Calculations on Hg4CdSe2Te3 (space group I-4m2, tetragonal) with HISS yield a calculated band gap of 0.45 eV.
Calculations on Mg4Pd2SnGe (space group P-6m2) with LAK yield a calculated band gap of 0.00 eV.
With LDA, we obtain for Ga4Al2P5Sb (space group P3m1) (on the lattice of Ga4Al2As5Sb) a calculated band gap of 0.00 eV.
Calculations on ZnCaLi2Rb2Se4 (space group C222, orthorhombic) (+1.12% shear, axes [010] and [001]) with PBE0 yield a calculated band gap of 3.71 eV.
With M11, we obtain for ZnMgCa4P2As2 (space group Cm, monoclinic) a calculated band gap of 6.21 eV.
With HSE06, we obtain for Zn3CdSe3Te (space group Cm, monoclinic) a calculated band gap of 1.29 eV.
With HISS, we obtain for CaMnF6 (space group R-3) a calculated band gap of 6.85 eV.
With HSE06, we obtain for In5AgY (space group P4/mmm, tetragonal) a calculated band gap of 0.00 eV.